| Formula | Space group | System | Method | Remark | Effective mass of electrons [m0] |
|---|---|---|---|---|---|
| triclinic ordered BeI1.25Br0.75 | P1, triclinic | (001) biaxial strain, ε = -0.5% | LDA | doubtful | 0.46 |
| rhombohedral ScZnInO4 | R3m, rhombohedral | - | mBJ | - | 0.40 |